Crystal  System  Theory  Remark  Core-level Ru 3d5/2 binding energy (from the Fermi level, calibrated to one measured line) [eV]  Core-level Ru 3d5/2 binding-energy shift (relative to the substrate's own line) [eV]  Initial-state part of the Ru 3d5/2 shift (relative to the substrate's own line) [eV]  Final-state (screening) part of the Ru 3d5/2 shift (relative to the substrate's own line) [eV]
adsorbate-free Ru (0001) facet  surface Ru atom (bonded to 9 Ru, and to O of the adsorbate; 0.1 Å above the adsorbate-free surface's top heavy atom; one of 3 alike) beside intact adsorbed Ti(OiPr)4, adsorption density 0.63 nm⁻²  r2SCAN ΔSCF on r2SCAN+rVV10 geometries  its lab check passed, but had no case like this  279.82  -0.18  -0.13  -0.05